solid Os(C5Me5)(C6H9O) (C6H9O has SMILES C=C(C)C=C(C)[O-]), molecular crystal, space group P212121, 4 formula units per primitive cell, hypothetical crystal structure derived from that of the Ru analogue by rev-vdW-DF2 → average Os-O bond distance 2.182 Å, average Os-C bond distance 2.195 Å, shortest intermolecular O···H distance 2.39 Å, intermolecular d$_{min}$(H···H) 2.16 Å, shortest intermolecular C···H distance 2.80 Å